Calculated properties

When W2RuNi (P4/mmm) is calculated with SCAN, the density of states N(E) averaged over approximately EF ± 0.2 eV is 0.494 states/eV per atom and the average Fermi velocity is 5.325 10⁵ m/s.

When Rb₅RhTeO₂ (P4/mmm) is calculated with SevenNet-l3i5+D3(BJ) (machine-learned potential), the lowest zone-center optical phonon frequency (negative if imaginary) is 31.70 1/cm.

Experimentally, unstrained LaCrO3 (orthorhombic, Pnma) has an optical gap of 3.4 eV (optical measurement). When rhombohedral lanthanum chromite (under biaxial strain of +3% in the (10-10) plane) is calculated with hybrid DFT (HSE06), the calculated energy gap is 4.4 eV.

When HgB₂GeO₆ (R-3) (under biaxial strain of -0.75% in the (11-20) plane) is calculated with PET-OMAD-S (machine-learned potential), the volume is 10 Å3/atom.

When YSeCl (Pmmn) (on the lattice of YSCl) is calculated with rev-vdW-DF2, the calculated energy gap is 2.0 eV.

We ran DFT (PBEsol) on La₂YCu₃O₆ (C2/m) (under biaxial strain of -1.5% in the (001) plane) (remark: doubtful) and found that its directional harmonic mean hole mass ⟨1/mh*⟩⁻¹ is 1.957 m_e.

When HgMnSSe (Cm) is calculated with N12, the density of states N(E) averaged over approximately EF ± 0.2 eV is 0.044 states/eV per atom, the spin polarization around the Fermi energy is 52.90 % and the largest local spin magnetic moment μ_spin is 4.273 μ_B.

We ran MACE-MPA-0 (machine-learned potential) on NaFeP (P4/nmm) and found that its elastic constant C44 is 35.75 GPa, its isotropic Poisson ratio (VRH) is 0.140, its polycrystalline P-wave velocity is 5.075 km s⁻¹, its vt (polycrystal) is 3.283 km s⁻¹ and its Debye temperature from elastic constants is 424.4 K.

Experimentally, Xe (P63/mmc) has a bulk modulus of 4.3 GPa (hcp, high-pressure phase). When xenon (P6₃/mmc) is calculated with rVV10, the K0 is 6 GPa.

When PdS2Br6 (P-1) is calculated with r2SCAN+rVV10, the volume is 28 Å3/atom.

When CaAlCl₅ (C2/c) (same cell size and shape as CaTiCl₅) is calculated with HISS, the calculated energy gap is 5.7 eV.

We ran PET-OMAD-S (machine-learned potential) on Sn₂Hg₃Se₂Te₃ (C2/m) and found that its K0 is 52 GPa.

When Ca₂VRh₃ (R-3m) is calculated with DFT (PBEsol), the density ρ is 7.091 g/cm^3, the average distance from each atom to its closest neighbor is 2.639 Å, the a-axis lattice constant is 5.545 Å, the c-axis lattice parameter is 11.61 Å and the mean V-site bond distance (CN = 6) is 2.511 Å.

In experiments on unstrained Pt3Al (Cu3Au type, Pm-3m), a = 3.876 Å. In experiments on unstrained Pt3Al (phase not stated), the density is 17.453 g/cm³ (X-ray). We ran DFT (r2SCAN) on Pt₃Al (Pm-3m) (under biaxial strain of +2% in the (111) plane) and found that its a-axis lattice constant is 3.922 Å, its density ρ is 16.86 g/cm^3, its average distance from each atom to its closest neighbor is 2.740 Å, its d_min(Pt–first shell) is 2.740 Å, its largest Pt–ligand distance in the first coordination shell is 2.806 Å and its out-of-plane strain ε⊥ for the (111) orientation is -1.637 %.

When Cs₂CaZn₂S₄ (C2/m) is calculated with MGGAC, the calculated energy gap is 3.6 eV.

We ran DFT (r2SCAN) on Sn₂Cu₅S₇ (C2) (under biaxial strain of -1.2% in the (100) plane) and found that its density of states N(E) averaged over approximately EF ± 0.4 eV is 0.366 states/eV per atom, its strain energy Es is 1.814 meV per atom and its average in-plane normal stress (+ tensile, − compressive) is -1.143 GPa.